First-principles data

Within r2SCAN with HSE06 band edges, Mg on Be's site in MgBeO2 in Pna21 (in the growth that favours it most) is found to have a formation energy at the VBM for charge state 0 of 0.76 eV.
Within hybrid DFT (HSE06), a Co_Al center in Al3Ba3As5 in R-3c, #167 (18e site (0.27, 0, 0.25)) is found to have a (1-/0) acceptor level above the valence band of 0.37 eV, a (1-/0) acceptor level below the conduction band of 1.58 eV, a (2-/1-) double acceptor level above the valence band of 1.39 eV and a (2-/1-) double acceptor level below the conduction band of 0.56 eV.
Within r2SCAN with HSE06 band edges, a Mg_Ca center in orthorhombic SnCa2 (Wyckoff 4c, x = 0.16, y = 0.25, z = 0.57, in the chemical potential limit that most favors the defect) is found to have a formation energy at the VBM for charge state 0 of 0.18 eV.
Within DFT (r2SCAN), Cl migration by the interstitial mechanism in AlAs in F-43m (zinc-blende, charge -1) (remark: r2SCAN's barrier changed by -0.40 eV from the smaller supercell to the larger, so it may not be converged in the cell's size) is found to have a barrier to long-range migration in three dimensions of 1.24 eV.